Computed values

r2SCAN-D4//PBE0-D3(BJ) run on gaseous Ni(acac)2, acac: acetylacetonate (remark: the program warned about an electronic state; a ground state's spin is unsure) finished: energy of the triplet relative to the broken-symmetry singlet = 22.2 kJ/mol
PBE0-D3(BJ) run on gaseous TaCl3 (remark: a ground state's spin is unsure) finished: energy of the triplet relative to the broken-symmetry singlet = -4.2 kJ/mol